DFT results

When Ge_As (site 1 of 2) in AgBa8As5 [#82] (20% Ge doping) is calculated with B1WC, the calculated widest band gap in the vicinity of the Fermi level is 0.551 eV, the calculated HOMO-LUMO gap is 0.000 eV and the total magnetic moment per cell is 1 μB. When Al2BP3 [#8] is calculated with DD-r2SCANH, the calculated widest band gap in the vicinity of the Fermi level is 1.893 eV and the calculated HOMO-LUMO gap is 1.893 eV. When thortveitite-type indium pyrosilicate is calculated with DD-RSH-CAM, the calculated widest band gap in the vicinity of the Fermi level is 6.630 eV and the calculated HOMO-LUMO gap is 6.630 eV. We ran HSE06 on As_Se (site 2 of 2) in ordered Mg0.5Zn0.5Se [#26] (substitution level 1/16) and found that its calculated widest band gap in the vicinity of the Fermi level is 1.439 eV, its calculated HOMO-LUMO gap is 1.110 eV, its total magnetic moment per cell is 1 μB and its largest atomic spin magnetic moment is 0.375 μB. In the lab, undoped CuAlS2 (chalcopyrite, I-42d) shows a band gap of 3.49 eV (300 K, direct, electroreflectance). When Sb_S in chalcopyrite copper aluminum sulfide (substitution level 1/16) is calculated with HSE12s, the calculated widest band gap in the vicinity of the Fermi level is 1.440 eV, the calculated HOMO-LUMO gap is 0.000 eV, the total magnetic moment per cell is 1 μB and the largest atomic spin magnetic moment is 0.412 μB. We ran HSE06 on Hg3Cd4Te7 [#44] and found that its calculated widest band gap in the vicinity of the Fermi level is 0.828 eV and its calculated HOMO-LUMO gap is 0.828 eV. Measurements on undoped BiOBr (P4/nmm) find a band gap of 2.75 eV. We ran LDA on V_Bi[0] in PbFCl-type bismuthyl bromide (24-atom supercell) and found that its calculated widest band gap in the vicinity of the Fermi level is 2.157 eV and its calculated HOMO-LUMO gap is 0.000 eV. We ran HSE06 on Al_Sb[0] (site 3 of 3) in AlGa6AsSb6 [#44] (28-atom supercell) and found that its calculated widest band gap in the vicinity of the Fermi level is 0.315 eV and its calculated HOMO-LUMO gap is 0.000 eV.